compound	system	method	remark	In 1s XPS binding energy shift (initial-state approximation) referenced to the mean of all In sites in the defect-free film [eV]	initial-state contribution to the In 1s binding energy shift, referenced to the same atom with no defect present [eV]
amorphous In-Ga-Zn oxide (In:Ga:Zn = 10:1:1)	In atom (bonded to 6 O; 3.60 Å from the defect) at an O vacancy holding one H (charge +1; as H on metal; the missing O was bonded to 3 In; nearest metals In at 1.9 Å, In at 2.2 Å, In at 2.8 Å, In at 3.3 Å and In at 3.6 Å)	DFT (r2SCAN)	not checked against measurements; a learned potential made the glass; without the cell's charged background, about 0.2 eV higher per unit of positive charge; with the core hole its sign may differ	0.40	-0.07
InGaZnO4 (amorphous, quench rate = 270 K/ps)	In atom (bonded to 4 O; to 5 O without the defect; 3.31 Å from the defect) at interstitial H (charge -1; as H on metal; nearest metals Ga at 1.7 Å, In at 2.0 Å, In at 2.7 Å, Ga at 3.1 Å and Ga at 3.1 Å)	DFT (r2SCAN)	not checked against measurements; a learned potential made the glass; usually not the lowest form at this charge; without the cell's charged background, about 0.2 eV higher per unit of positive charge; with the core hole its sign may differ	0.44	-0.06
amorphous form of In2O3	In atom (bonded to 5 O; 3.86 Å from the defect) at an O vacancy holding one H (charge -1; as H on metal; the missing O was bonded to 3 In; nearest metals In at 2.1 Å, In at 2.4 Å, In at 2.5 Å, In at 3.2 Å and In at 3.6 Å)	DFT (r2SCAN)	not checked against measurements; a learned potential made the glass; it may ionize in a larger cell; metals trap two of the electrons, and in HSE06 such forms are almost never as stable as charge +1; includes a lasting rearrangement of the glass; without the cell's charged background, about 0.2 eV higher per unit of positive charge; with the core hole its sign may differ	0.22	-0.03
In-Ga-Zn oxide (amorphous, 4:2:3 metal atomic ratio)	In atom (bonded to 4 O and 2 H; to 5 O without the defect; 1.89 Å from the defect) at an O vacancy holding two H (charge 0; as two H on metals; the missing O was bonded to 3 In; nearest metals In at 1.9 Å, In at 2.2 Å, In at 2.3 Å, Zn at 2.9 Å and Zn at 3.2 Å)	DFT (r2SCAN)	not checked against measurements; a learned potential made the glass; with the core hole its sign may differ	0.78	0.38
In-Ga-Zn oxide (amorphous, 2:1:1 metal atomic ratio)	In atom (bonded to 6 O; 2.79 Å from the defect) at interstitial H (charge +1; as a hydroxyl; nearest metals In at 2.7 Å, In at 2.7 Å, In at 2.8 Å, In at 3.2 Å and Ga at 3.4 Å)	DFT (r2SCAN)	not checked against measurements; a learned potential made the glass; without the cell's charged background, about 0.2 eV higher per unit of positive charge; with the core hole its sign may differ	-0.33	0.28
amorphous In-Ga-Zn oxide (In:Ga:Zn = 1:3:6)	In atom (with a share of the trapped electrons; neighbours O at 2.09, 2.13, 2.31 and 2.32 Å; nearest metal Zn at 2.60 Å; 4.65 Å from the defect) at interstitial H (charge -1; as a hydroxyl; nearest metals Zn at 2.4 Å, Zn at 2.5 Å, Zn at 2.6 Å, Ga at 2.6 Å and Zn at 3.0 Å)	DFT (r2SCAN)	not checked against measurements; a learned potential made the glass; metals trap two of the electrons, and in HSE06 such forms are almost never as stable as charge +1; includes a lasting rearrangement of the glass; without the cell's charged background, about 0.2 eV higher per unit of positive charge; with the core hole its sign may differ	-0.24	-0.05
In-Ga-Zn oxide (amorphous, 3:1:2 metal atomic ratio)	In atom (with a share of the trapped electrons; neighbours O at 2.07, 2.22 and 2.39 Å; nearest metal Zn at 2.75 Å; 1.7 Å from the defect) at an O vacancy (charge 0; the missing O was bonded to 1 In, 2 Ga and 1 Zn; nearest metals In at 1.7 Å, Ga at 2.0 Å, Zn at 2.1 Å, Ga at 2.2 Å and In at 3.7 Å)	DFT (r2SCAN)	not checked against measurements; a learned potential made the glass; it may ionize in a larger cell; with the core hole its sign may differ	0.16	-0.05
In-Ga-Zn oxide (amorphous, 4:1:1 metal atomic ratio)	In atom (bonded to 5 O; to 6 O without the defect; 2.56 Å from the defect) at an O vacancy holding one H (charge -1; as H on metal; the missing O was bonded to 3 In and 1 Ga; nearest metals In at 2.2 Å, In at 2.2 Å, Ga at 2.6 Å, In at 2.9 Å and In at 3.0 Å)	DFT (r2SCAN)	not checked against measurements; a learned potential made the glass; metals trap two of the electrons, and in HSE06 such forms are almost never as stable as charge +1; includes a lasting rearrangement of the glass; without the cell's charged background, about 0.2 eV higher per unit of positive charge; with the core hole its sign may differ	0.27	0.08
In-Ga-Zn oxide (amorphous, 3:1:1 metal atomic ratio)	In atom (neighbours O at 2.06, 2.16 and 2.20 Å; H at 1.70 Å; nearest metal Zn at 3.02 Å; 1.7 Å from the defect) at an O vacancy holding two H (charge 0; as two H on metals; the missing O was bonded to 3 In and 1 Ga; nearest metals Ga at 1.8 Å, In at 2.3 Å, In at 2.7 Å, In at 2.7 Å and In at 3.4 Å)	DFT (r2SCAN)	not checked against measurements; a learned potential made the glass; with the core hole its sign may differ	0.11	-0.40
amorphous In-Ga-Zn oxide (In:Ga:Zn = 5:1:3)	In atom (bonded to 5 O; 3.89 Å from the defect) at an O vacancy holding two H (charge +2; as one H on metal and a hydroxyl; the missing O was bonded to 2 In and 1 Zn; nearest metals In at 2.0 Å, In at 2.1 Å, Zn at 2.3 Å, In at 3.2 Å and Zn at 3.3 Å)	DFT (r2SCAN)	not checked against measurements; a learned potential made the glass; without the cell's charged background, about 0.2 eV higher per unit of positive charge; with the core hole its sign may differ	0.15	0.09
In-Zn-O in the amorphous phase (In:Zn at. ratio 5:1)	In atom (bonded to 6 O; to 5 O without the defect; 3.94 Å from the defect) at an O vacancy (charge +2; the missing O was bonded to 2 In and 1 Zn; nearest metals In at 1.9 Å, Zn at 2.0 Å, In at 2.2 Å, In at 3.0 Å and In at 3.2 Å)	DFT (r2SCAN)	not checked against measurements; a learned potential made the glass; the structure isn't a minimum in HSE06; without the cell's charged background, about 0.2 eV higher per unit of positive charge; with the core hole its sign may differ	-0.16	-0.14
In-Ga-Zn oxide (amorphous, 5:1:6 metal atomic ratio)	In atom (bonded to 6 O; 3.50 Å from the defect) at an O vacancy holding two H (charge 0; as two H on metals; the missing O was bonded to 1 In and 3 Zn; nearest metals Zn at 1.9 Å, Zn at 1.9 Å, In at 2.1 Å, Zn at 2.2 Å and In at 3.6 Å)	DFT (r2SCAN)	not checked against measurements; a learned potential made the glass; with the core hole its sign may differ	0.14	0.02
amorphous In-Zn oxide (In:Zn = 1:1)	In atom (with a share of the trapped electrons; neighbours O at 2.08, 2.15, 2.26 and 2.31 Å; nearest metal In at 2.87 Å; 2.76 Å from the defect) at interstitial H (charge -1; as a hydroxyl; nearest metals Zn at 2.5 Å, Zn at 2.6 Å, Zn at 2.7 Å, In at 2.8 Å and Zn at 3.0 Å)	DFT (r2SCAN)	not checked against measurements; a learned potential made the glass; it may ionize in a larger cell; metals trap two of the electrons, and in HSE06 such forms are almost never as stable as charge +1; includes a lasting rearrangement of the glass; without the cell's charged background, about 0.2 eV higher per unit of positive charge; with the core hole its sign may differ	0.15	0.10
In-Ga-Zn oxide (amorphous, 1:1:2 metal atomic ratio)	In atom (bonded to 5 O; 3.68 Å from the defect) at interstitial H (charge -1; as H on metal; nearest metals Zn at 1.7 Å, In at 1.9 Å, Zn at 3.2 Å, Ga at 3.3 Å and Ga at 3.3 Å)	DFT (r2SCAN)	not checked against measurements; a learned potential made the glass; usually not the lowest form at this charge; without the cell's charged background, about 0.2 eV higher per unit of positive charge; with the core hole its sign may differ	0.09	-0.05
In-Zn-O in the amorphous phase (In:Zn at. ratio 1:2)	In atom (with a share of the trapped electrons; neighbours O at 2.08, 2.13, 2.20 and 2.26 Å; nearest metal In at 2.82 Å; 4.81 Å from the defect) at an O vacancy holding one H (charge -1; as H on metal; the missing O was bonded to 1 In and 2 Zn; nearest metals Zn at 1.8 Å, Zn at 2.0 Å, In at 2.2 Å, In at 3.2 Å and Zn at 3.3 Å)	DFT (r2SCAN)	not checked against measurements; a learned potential made the glass; it may ionize in a larger cell; metals trap two of the electrons, and in HSE06 such forms are almost never as stable as charge +1; without the cell's charged background, about 0.2 eV higher per unit of positive charge; with the core hole its sign may differ	0.22	0.20
amorphous In-Ga-Zn oxide (In:Ga:Zn = 2:2:1)	In atom (with a share of the trapped electrons; neighbours O at 2.10, 2.33, 2.44 and 2.46 Å; nearest metal Zn at 2.66 Å; 3.22 Å from the defect) at interstitial H (charge -1; as a hydroxyl; nearest metals In at 2.5 Å, Zn at 2.5 Å, In at 2.9 Å, Zn at 3.0 Å and In at 3.2 Å)	DFT (r2SCAN)	not checked against measurements; a learned potential made the glass; metals trap two of the electrons, and in HSE06 such forms are almost never as stable as charge +1; includes a lasting rearrangement of the glass; without the cell's charged background, about 0.2 eV higher per unit of positive charge; with the core hole its sign may differ	0.11	-0.05
In-Ga-Zn oxide (amorphous, 2:1:2 metal atomic ratio)	In atom (bonded to 5 O; to 6 O without the defect; 2.47 Å from the defect) at an O vacancy holding one H (charge -1; as H on metal; the missing O was bonded to 3 In and 1 Ga; nearest metals Ga at 1.6 Å, In at 2.2 Å, In at 2.4 Å, In at 2.5 Å and Ga at 3.4 Å)	DFT (r2SCAN)	not checked against measurements; a learned potential made the glass; it may ionize in a larger cell; metals trap two of the electrons, and in HSE06 such forms are almost never as stable as charge +1; includes a lasting rearrangement of the glass; without the cell's charged background, about 0.2 eV higher per unit of positive charge; with the core hole its sign may differ	0.02	0.09
In-Zn-O in the amorphous phase (In:Zn at. ratio 2:1)	In atom (bonded to 6 O; 3.92 Å from the defect) at an O vacancy (charge +2; the missing O was bonded to 3 In; nearest metals In at 2.2 Å, In at 2.2 Å, In at 2.8 Å, In at 3.3 Å and In at 3.6 Å)	DFT (r2SCAN)	not checked against measurements; a learned potential made the glass; includes a lasting rearrangement of the glass; without the cell's charged background, about 0.2 eV higher per unit of positive charge; with the core hole its sign may differ	0.00	0.31
In-Ga-Zn oxide (amorphous, 2:1:3 metal atomic ratio)	In atom (bonded to 5 O; to 6 O without the defect; 2.10 Å from the defect) at an O vacancy (charge 0; the missing O was bonded to 2 In and 1 Zn; nearest metals Zn at 1.7 Å, In at 1.9 Å, In at 2.1 Å, In at 3.3 Å and Zn at 3.5 Å)	DFT (r2SCAN)	not checked against measurements; a learned potential made the glass; it may ionize in a larger cell; with the core hole its sign may differ	-0.29	0.65
amorphous In-Ga-Zn oxide (In:Ga:Zn = 1:1:4)	In atom (bonded to 5 O; 2.77 Å from the defect) at an O vacancy (charge 0; the missing O was bonded to 1 In, 1 Ga and 1 Zn; nearest metals Ga at 1.4 Å, Zn at 1.5 Å, In at 2.8 Å, Ga at 3.3 Å and Zn at 3.5 Å)	DFT (r2SCAN)	not checked against measurements; a learned potential made the glass; with the core hole its sign may differ	0.12	0.07
In-Ga-O in the amorphous phase (In:Ga at. ratio 3:1)	In atom (neighbours O at 2.05, 2.10, 2.11, 2.11 and 2.18 Å; nearest metal In at 3.20 Å; 2.25 Å from the defect) at an O vacancy (charge +2; the missing O was bonded to 1 In and 2 Ga; nearest metals Ga at 2.0 Å, Ga at 2.1 Å, In at 2.2 Å, Ga at 3.2 Å and In at 3.2 Å)	DFT (r2SCAN)	not checked against measurements; a learned potential made the glass; without the cell's charged background, about 0.2 eV higher per unit of positive charge; with the core hole its sign may differ	-0.17	0.35
In-Ga-Zn oxide (amorphous, 2:3:1 metal atomic ratio)	In atom (bonded to 5 O; 3.06 Å from the defect) at interstitial H (charge -1; as H on metal; nearest metals In at 1.8 Å, Ga at 1.8 Å, Zn at 2.8 Å, Ga at 3.0 Å and In at 3.1 Å)	DFT (r2SCAN)	not checked against measurements; a learned potential made the glass; usually not the lowest form at this charge; without the cell's charged background, about 0.2 eV higher per unit of positive charge; with the core hole its sign may differ	0.01	-0.25
In-Ga-O in the amorphous phase (In:Ga at. ratio 1:1)	In atom (bonded to 7 O; to 6 O without the defect; 3.56 Å from the defect) at an O vacancy holding one H (charge -1; as H on metal; the missing O was bonded to 3 In and 1 Ga; nearest metals Ga at 1.7 Å, In at 1.8 Å, In at 2.5 Å, Ga at 3.6 Å and Ga at 3.7 Å)	DFT (r2SCAN)	not checked against measurements; a learned potential made the glass; metals trap two of the electrons, and in HSE06 such forms are almost never as stable as charge +1; without the cell's charged background, about 0.2 eV higher per unit of positive charge; with the core hole its sign may differ	0.46	0.02
In-Ga-Zn oxide (amorphous, 1:2:1 metal atomic ratio)	In atom (bonded to 6 O; 3.11 Å from the defect) at interstitial H (charge -1; as H on metal; nearest metals In at 1.8 Å, Ga at 2.2 Å, Ga at 2.7 Å, Zn at 3.1 Å and In at 3.1 Å)	DFT (r2SCAN)	not checked against measurements; a learned potential made the glass; usually not the lowest form at this charge; without the cell's charged background, about 0.2 eV higher per unit of positive charge; with the core hole its sign may differ	-0.17	-0.13